Formula & Space group & Case & Theory & Remark & Result \\
\hline
amorphous SiOCN with 11% H (modelled as Si40O40N18C10H14) & - & reaction Si-N + H2O → Si-OH + H-N of one molecule with one Si-N bond, at one 1.76 Å bond picked as typical, with the attacked Si bonded to 2 O and 2 N, and the leaving N to 3 Si at angles of 119° and 124° to the bond & rev-vdW-DF2 on r2SCAN+rVV10 geometries & the same calculation in r2SCAN+rVV10 missed its lab check on reaction energies; the glass is a bond-switching model; includes a lasting rearrangement of the glass & energy of the product minus that of the free molecule plus the empty glass 0.49 eV \\
GeH4 adsorbed on bare α-Al2O3(0001) & - & coverage 0.73 per nm², intact & r2SCAN+rVV10 & - & surface distortion energy 0.11 eV; deformation energy of the adsorbate 0.07 eV; E_int between the deformed adsorbate and surface -0.71 eV; nonlocal dispersion contribution to the adsorption energy -0.18 eV; change in zero-point energy upon adsorption 0.06 eV; harmonic wavenumber of the highest-frequency adsorbate mode 2235 1/cm \\
reaction Si2H6* → 2 SiH3* on Si-terminated C54-TiSi2(111) & - & - & RPBE//rev-vdW-DF2 & no saddle, as the path falls straight to the products; the reactant is unbound in this method, so this means little & energy barrier of the proposed pathway from the adsorbed reactant 0.58 eV \\
isolated B⁰–Tc⁰ atom pair & - & lowest-energy state found, with respect to the isolated atoms & scalar-relativistic CCSD(T) & not checked against measurements & interaction potential at an internuclear distance of 0.4 Å 869.9 eV; interaction potential at an internuclear distance of 0.45 Å 627.1 eV; interaction potential at an internuclear distance of 0.5 Å 463.5 eV; interaction potential at an internuclear distance of 0.6 Å 267.1 eV; interaction potential at an internuclear distance of 0.7 Å 157.7 eV; interaction potential at an internuclear distance of 0.8 Å 92.78 eV \\
gas-phase dissociative electron attachment e⁻ + Ru(CO)3(tBu-dad) → Ru(CO)3⁻ + tBu-dad & - & tBu-dad: 1,4-di-tert-butyl-1,4-diazabutadiene & ωB97M-V//ωB97X-D3(BJ) & not checked against measurements & thermochemical reaction threshold ΔE(0 K) 0.86 eV \\
bare Ru(0001) surface & - & reaction Ta(NMe2)5 → C10H29N5Ta* + H* (by C-H scission; Ta(NMe2)5 = pentakis(dimethylamido)tantalum) at a full inhibitor layer of acetic acid (bound by AcOH → C2H3O2* + ½ H2; 7.6 per nm²), in-plane cell area 1.57 nm² & r2SCAN+rVV10 & not checked against measurements; from a constrained structure, not a true saddle; the inhibitors move aside, over an unknown barrier & ETS − E(separated reactants) 4.13 eV; Ea from the adsorbed state 4.75 eV; ΔETS, inhibited minus uninhibited surface, each at its best site 6.27 eV \\
HfSiO4 & I41/amd & P on Si's site, net spin 0 μB at charge +1 and 1 μB at charge 0 & HSE06 & one charge is never the lowest (negative U); such energies were too low in their lab check & vertical photoionization energy for electron emission from charge state 0 3.71 eV; vertical optical emission energy, defect to valence band, charge 0 before capture 3.53 eV \\
beta-TiCl3 & P63/mcm & - & rev-vdW-DF2 & not checked against measurements; has imaginary modes; open d shells are described poorly without a U & harmonic formation enthalpy at 298 K relative to solid Ti and gaseous Cl2 at 1 bar -1.785 eV/atom \\